ωB97M-V/C-PCM//B3LYP-D4 run on aqueous cleavage of the Si-O bond of Si(OH)3-OC(O)CH3 (a cluster model of deposited SiO2) by F⁻, 3 further explicit waters, etchant at 1 mol/L, associative path (remark: this method missed its lab check) finished: Gibbs free energy of association of the separated reactants into the reactant complex at 25 °C = -0.7 kJ/mol, ΔG of TS1 for Si-F bond formation at 25 °C with respect to the separate reactants = 23.5 kJ/mol, G(adduct intermediate) − G(separated reactants) at 25 °C = -13.2 kJ/mol, ΔG‡(TS2) with respect to the separated reactants for Si–O bond scission at 25 °C = -9.0 kJ/mol, ΔG of the product complex vs. separated reactants (25 °C) = -29.1 kJ/mol